DFT results

According to the free ion's multiplets, TmScTeS₂ (Pmmn) has a free-ion μ_eff of the f ion at 300 K of 7.6 Bohr magnetons.
At the the free ion's multiplets level, monoclinic Dy₂O₃ (C2/m) shows a free-ion μ_eff of the f ion at 300 K of 10.6 Bohr magnetons.
At the the free ion's multiplets level, NaEuMo2O8 (I-4) shows a free-ion μ_eff of the f ion at 300 K of 3.1 Bohr magnetons.
At the the free ion's multiplets level, Ce₃Au₃Sb₄ (I-43d) shows a free-ion μ_eff of the f ion at 300 K of 2.6 Bohr magnetons.